Computed values

r²SCAN gives orthorhombic ZnGa4Al5 (Pmmm) a Bader partial charge averaged over Zn sites of -0.51 e, a Bader partial charge averaged over Ga sites of -0.53 e and a Bader partial charge averaged over Al sites of 0.53 e.

r2SCAN+U predicts that tetragonal BaGdNiFeO5 (P4mm) has a Bader partial charge averaged over Ba sites of 1.56 e, a Bader partial charge averaged over Gd sites of 2.16 e, a Bader partial charge averaged over Ni sites of 1.23 e, a Bader partial charge averaged over Fe sites of 1.78 e and a Bader partial charge averaged over O sites of -1.35 e.